[ωB97M-V/SMD//B3LYP-D4] the aqueous cleavage of the Ge-H bond of Ge(SiH3)2(OH)-H (a cluster model of SiGe) by OH⁻, 3 further explicit waters, etchant at 1 mol/L, associative path (remark: this method missed its lab check; no saddle was found, so a constrained structure stands in for it): electronic energy of TS2 (Ge-H bond cleavage) relative to the separated reactants = 33.5 kJ/mol
[optB88-vdW] SiH4 adsorbed on bare C54-TiSi2(001), coverage 0.64 per nm², intact (remark: not checked against measurements; the slab relaxes otherwise than in r2SCAN+rVV10; the thin slab distorts; the surface is metastable, as it has a lower form): E_ads (negative for stable adsorption) = -0.98 eV